Calculated properties

gas-phase reaction Al(N(CH3)2)2(MeCp) → AlH(N(CH3)2)(MeCp) + CH3NCH2; optB88-vdW//PBE0-D3(BJ) (remark: not checked against measurements); ΔH_r(T = 298 K) 134.0 kJ mol⁻¹
(0001) surface of β-Si₃N₄ bearing 6.0 NH₂ and 6.0 NH per square nanometer, band of the scissor of NH2 bonded to two Si (one mode per cell) at the reacting site after the step N-H* + MoF6 → N-MoF5* + HF, simulation cell of 1.5 nm²; r2SCAN+rVV10 (remark: such values missed their lab check in r2SCAN+rVV10; the product may have lower forms); ν̃_harm 1584 cm⁻¹; harmonic band position after H → D exchange 1152 cm⁻¹
pristine Cu(111), reaction MoCl5 → MoCl4* + Cl* at a full inhibitor layer of ethanol (bound by EtOH → C2H5O* + ½ H2; 4.7 per nm²), supercell area of 1.48 nm²; optB88-vdW//r2SCAN+rVV10 (remark: not checked against measurements; an unconfirmed saddle; the inhibitors move aside, over an unknown barrier); apparent barrier (transition state vs. separated reactants) -1.86 eV; reaction barrier from the adsorbed state 0.43 eV; shift of the transition-state energy by the inhibitor, inhibited less uninhibited surface, each at its best site 0.58 eV
one added water molecule (whole or as two hydroxyls) in amorphous InGaZnO4 (cooled at 3 K/ps), at a site beside a void where it rests at charge 0 as two hydroxyls, with O bonded to In at 2.20 Å, In at 2.29 Å, In at 2.44 Å, and O bonded to Ga at 1.91 Å, Zn at 1.98 Å, Fermi level at the conduction band minimum, against water vapour; HISS (remark: a learned potential made the glass; not checked against measurements, and a related check on crystals missed; without dispersion; one site in one model); energy of formation for charge state 0 -1.21 eV
bond-breaking step that turns adsorbed Ti(NH₂)I₃ into adsorbed Ti(NH)I₃ plus hydrogen adatom on N/Ti-terminated TiN(100); rev-vdW-DF2 (remark: this method missed its lab check); transition-state energy relative to the adsorbed reactant 1.27 eV
amorphous Ga-Zn oxide (Ga:Zn = 2:1), Zn atom (bonded to 4 O and 1 H; to 4 O without the defect; 1.92 Å from the defect) at interstitial H (charge -1; as H on metal; nearest metals Zn at 1.7 Å, Zn at 1.8 Å, Zn at 1.9 Å, Ga at 3.1 Å and Ga at 3.5 Å); r2SCAN meta-GGA (remark: such values missed their lab check; a learned potential made the glass; usually not the lowest form at this charge; includes a lasting rearrangement of the glass); ⁶⁷Zn quadrupole coupling constant (C_Q) -18.6 MHz; EFG asymmetry parameter η 0.59
La-doped polar orthorhombic Hf₀.₅Zr₀.₅O₂ (Pca2₁) with La on 6.25% of cation sites and charge-compensating vacancies on 1.56% of O sites, (001) layer under equibiaxial strain of -1%, one Hf₁₅Zr₁₅La₂O₆₃ special quasi-random cell, domain-wall-free switching through Pbcm with oxygen displaced across the cation layers; r2SCAN+rVV10; mean anion displacement between the two polarization states, relative to the cations 0.690 Å; path-averaged effective charge of an anion -2.01 e
reaction Ru(PhEt)(chd)* + O* → Ru(cyclo[C(CH2CH2)CHCHCHCHCH])(chd)* + OH* on Ru(10-15), PhEt: ethylbenzene, chd: 1,3-cyclohexadiene; optB88-vdW//rev-vdW-DF2 (remark: this method puts whole depositions too far uphill; a bond is so stretched that an adsorbate may be little more than its pieces); energy change of the surface reaction, each species adsorbed on its own 0.50 eV